Formula, Symmetry, System, Functional, Calculated minimum direct band gap [eV]
Ba4HfZr3O12, Im-3m, -, LDA, 3.270
Hf2 S6 Zr1, -, "free-standing 2D crystal, in-plane εxx = εyy = +1%", PBE, 1.322